Calculated properties

crystal; symmetry; method; remark; result; experiment
Na2GaH5; I-42d; DFT-r2SCAN; -; "shear modulus 7.9 GPa; Young's modulus 20 GPa"; -
Tl2MgHgF6; Fm-3m; DFT-r2SCAN; -; net magnetic moment 0.0 μB per atom; -
MnCr2O5; P-1; PBE+U; -; net magnetic moment 1.1 μB per atom; -
Y2O2BrCl; R3m; DFT-r2SCAN; -; formation energy -3.3 eV per atom; -
Co2AlSi2; P3m1; DFT-r2SCAN; -; "density 5.55 g/cm³; energy above competing phases -24 meV/atom; cohesive energy 4.96 eV/atom; states at Fermi level 0.27 per eV per atom"; -
Mg2Mn4Fe5Ge9; Cmm2; DFT-r2SCAN; -; "density 7.00 g/cm³; energy above competing phases 79 meV/atom; cohesive energy 3.80 eV/atom; states at Fermi level 0.29 per eV per atom"; -
Li2Th2CAs2; R-3m; DFT-r2SCAN; -; bulk modulus 75 GPa; -
Rb2ReBr6; Fm-3m; r2SCAN+rVV10; -; "shear modulus 10 GPa; Young's modulus 25 GPa"; -
Rb2MgCoF6; P4/mmm; r2SCAN+U; -; "density 4.46 g/cm³; energy above competing phases 1 meV/atom"; -
AgI; R3m; DFT-HSE06; -; theoretical band gap 2.1 eV; AgI (phase not stated): band gap 2.8 eV (direct)
Hg4O2BrF; C2; r2SCAN+D4; -; "density 9.64 g/cm³; energy above competing phases 32 meV/atom"; -
RbZrVF7; Cmcm; r2SCAN+U; -; formation energy -3.6 eV per atom; -
Ca7Se6Cl2; Fm-3m; DD-r2SCANH with spin-orbit coupling; -; theoretical band gap 3.2 eV; -
KNdSiS4; P21; G0W0 with the Bethe-Salpeter equation (from r2SCAN); "estimated for the indirect exciton, with the direct one at 4.00 eV; 4f levels left out"; theoretical optical gap by G0W0 and the Bethe-Salpeter equation 3.93 eV; -
RbBr3; I4/mcm; DFT-HSE06; -; theoretical least direct gap 2.98 eV; -
RuRh2Pd5; P4/mmm; DFT-PBE; -; volume 15 Å³ per atom; -